{"formula": "amorphous SiO2 with 4.1 OH per nm², carrying the product of Ru(chd)(CO)3 → Ru(chd)(CO)2* + CO", "case": "reaction Ru(chd)(CO)2* + H2 → Ru(chd)(CO)2(H2) (which leaves the surface), lateral cell area 1.45 nm², under 10 Pa of gas", "xc": "transition-state theory on optB88-vdW//r2SCAN+rVV10", "remark": "not checked against measurements; a higher saddle may lie on the way; one patch of a glass that a learned potential made; the precursor's own reaction is doubtful; the slab has a lower form", "Arrhenius activation energy for reaction from the adsorbed state (250 °C) [eV]": 0.19, "log10[k(250 °C)/s⁻¹] for the adsorbed precursor state reacting": 9.8, "base-10 logarithm of the reverse rate coefficient in s⁻¹ at 250 °C": 11.3, "log10 of the reaction probability at 250 °C": -3.5}